{"formula": "Mn3Bi2Se2", "sg": "C2/m", "xc": "r2SCAN meta-GGA", "D(EF) with spin-orbit interaction [per eV per atom]": 0.36}
{"formula": "Al6MnSi2", "sg": "P-62m", "xc": "r2SCAN meta-GGA", "net spin moment [μ_B/atom]": 0.0}
{"formula": "Zr3Hf4ScN8", "sg": "R-3m", "xc": "r2SCAN meta-GGA", "shear elastic modulus [GPa]": 166, "E-modulus [GPa]": 411, "lateral contraction ratio ν": 0.24, "ρ_calc [g cm⁻³]": 10.1, "modulus of hydrostatic compression [GPa]": 264, "universal anisotropic index": 0.29}
{"formula": "PuRb2CsI8", "sg": "P2/m", "xc": "r2SCAN+rVV10", "distance between the nearest plutonium and iodine atoms [Å]": 3.00, "NN I–I separation [Å]": 3.21, "distance between the nearest rubidium and iodine atoms [Å]": 3.61, "distance between the nearest cesium and iodine atoms [Å]": 3.97}
{"formula": "C6H8Br2O2S", "sg": "P-1", "xc": "HSE06 hybrid DFT", "computed band gap [eV]": 4.3}
{"formula": "HgSiAsH", "sg": "P3m1", "xc": "r2SCAN+rVV10", "CBM effective mass [m0]": 0.25}
{"formula": "V3Ba2HP6O22", "sg": "P-1", "xc": "r2SCAN+U", "saturation magnetisation μ_0M_s [T]": 0.16}
{"formula": "ReCs2Cl6", "sg": "Fm-3m", "xc": "r2SCAN+rVV10", "net spin moment [μ_B/atom]": 0.0}
{"formula": "Sn2CoFe", "sg": "P2/m", "xc": "r2SCAN meta-GGA", "Sn 5p electron count per atom (filled states)": 2.8, "Sn 5p-band center vs. EF (occupied states) [eV]": -3.76}
{"formula": "Sn2ULi3Se6", "sg": "C2/m", "xc": "r2SCAN meta-GGA", "hole eff. mass (2° from a) [m0]": 0.49, "hole effective mass along [010] [m0]": 0.68, "effective hole mass along a direction tilted 2° from the normal to the a–b plane [m0]": 3.0}
{"formula": "Ga2ZnTeSe3", "sg": "P1", "xc": "r2SCAN+rVV10", "24 component of the elastic stiffness tensor in Voigt notation [GPa]": -5.2, "25 component of the elastic stiffness tensor in Voigt notation [GPa]": -0.3, "26 component of the elastic stiffness tensor in Voigt notation [GPa]": 3.1, "34 component of the elastic stiffness tensor in Voigt notation [GPa]": -4.6, "35 component of the elastic stiffness tensor in Voigt notation [GPa]": -4.1, "36 component of the elastic stiffness tensor in Voigt notation [GPa]": 0.1}
{"formula": "BaZnCm2O5", "sg": "I4/mcm", "xc": "r2SCAN meta-GGA", "distance between the nearest zinc and oxygen atoms [Å]": 1.95, "dNN(Cm–O) [Å]": 2.29, "distance between the nearest barium and oxygen atoms [Å]": 2.89}
{"formula": "Rb3CrO6H6", "sg": "R-3c", "xc": "r2SCAN+U", "Cr quadrupolar coupling magnitude [MHz]": 0.278, "highest pure quadrupole resonance frequency of chromium [MHz]": 0.139, "electric field gradient Vzz at O [×10²¹ V/m²]": 13.5, "asymmetry parameter of the electric field gradient at O": 0.39, "O quadrupolar coupling magnitude [MHz]": 8.34, "highest pure quadrupole resonance frequency of oxygen [MHz]": 2.43}
{"formula": "Pt5PdBa12", "sg": "C2/m", "xc": "r2SCAN+rVV10", "Fermi-level density of states [per eV per atom]": 0.47}
{"formula": "Ti3CrSe8", "sg": "R-3m", "xc": "r2SCAN+rVV10", "Fermi-level density of states [per eV per atom]": 0.32}
{"formula": "GaZn3Ba2Ge4", "sg": "P-4m2", "xc": "r2SCAN meta-GGA", "remark": "metallic, and in good metals electrons carry most of the heat", "K/G": 1.59, "P-wave velocity VP [km s⁻¹]": 4.17, "transverse acoustic velocity [km s⁻¹]": 2.44, "Debye velocity [km s⁻¹]": 2.70, "Debye temperature [K]": 288, "minimum lattice contribution to the thermal conductivity [W/(m K)]": 0.64}
{"formula": "AlMo5", "sg": "C2/m", "xc": "r2SCAN meta-GGA", "average QTAIM charge of Mo [e]": -0.17, "average QTAIM charge of Al [e]": 0.86}
{"formula": "Tl2NiHfO6", "sg": "R3", "xc": "r2SCAN+U", "density-of-states mass of conduction electrons [m0]": 0.30, "NC (300 K) [cm⁻³]": 4.1e+18, "energy of the next same-spin conduction band above the lowest conduction band [eV]": 1.62, "effective hole mass [m0]": 3.1, "effective hole mass for density of states calculations [m0]": 3.8, "valence band effective density of states Nv at 300 K [cm⁻³]": 1.9e+20}
{"formula": "MgNbRh2", "sg": "Fm-3m", "xc": "r2SCAN meta-GGA", "bare Drude plasma energy [eV]": 3.58, "lowest bulk plasmon energy [eV]": 13.11, "solar absorptance αs (opaque) [%]": 45, "daylight transmission at 10 nm thickness [%]": 24, "mean interband ε″ (800–2500 nm)": 42}
{"formula": "Co4Tb2Ba2O11", "sg": "P2", "xc": "r2SCAN+U", "shear elastic modulus [GPa]": 74.8, "E-modulus [GPa]": 193, "lateral contraction ratio ν": 0.29, "ρ_calc [g cm⁻³]": 7.32, "modulus of hydrostatic compression [GPa]": 152, "universal anisotropic index": 0.32}
{"formula": "Ac4N2Se2S", "sg": "C2/m", "xc": "r2SCAN+rVV10 shifted to the HSE06 gap", "RI (long-wavelength limit)": 2.51, "optical dielectric constant": 6.31, "refractive index n (λ = 589 nm)": 2.71, "optical birefringence (λ → ∞)": 0.083, "birefringence (λ = 589 nm)": 0.115, "direct optical absorption onset E_onset at 1 μm⁻¹ [eV]": 2.36}
{"formula": "AlBa3Se4Cl", "sg": "Pnma", "xc": "r2SCAN+SOC", "SOC-corrected r2SCAN band gap [eV]": 3.30}
{"formula": "Ga2PtSr", "sg": "Cmcm", "xc": "r2SCAN meta-GGA", "lightness in the CIE L*a*b* color space": 82, "color coordinate a*": -3, "b* coordinate in CIELAB colour space": -2, "CIELAB chroma C*": 4}
{"formula": "Pt2MnZr", "sg": "I4/mmm", "xc": "r2SCAN meta-GGA", "Zr 4d electron count per atom (filled states)": 3.1, "Zr 4d-band center vs. EF (occupied states) [eV]": -3.24, "Mn 3d electron count per atom (filled states)": 5.4, "Mn 3d-band center vs. EF (occupied states) [eV]": -3.55, "Pt 5d electron count per atom (filled states)": 9.0, "Pt 5d-band center vs. EF (occupied states) [eV]": -4.04}